compound; space group; system; theory; result
Ba4Ta2O9; P63/m; Rb substituting for Ba (site 3 of 3), 1 in 8; DFT-PBEsol; "net magnetic moment of the simulation cell (spin only) 1 μB; largest single-site spin moment (m_max) 0.196 μB"
BeAg2SnS4; I-4; (100) surface, 14.1 Å film; PET-MAD-S 1.6 (machine-learned potential); surface formation energy 0.78 J/m²
GeSi8C; Cm; -; DFT (LDA); electronic density of states near the Fermi level (within about 0.4 eV) 0.096 states/eV per atom
PtCu2Al; P4/mmm; neutral Al-on-Pt antisite, 32-atom cell; vdW-DF3-opt2; electronic density of states near the Fermi level (within about 0.4 eV) 0.362 states/eV per atom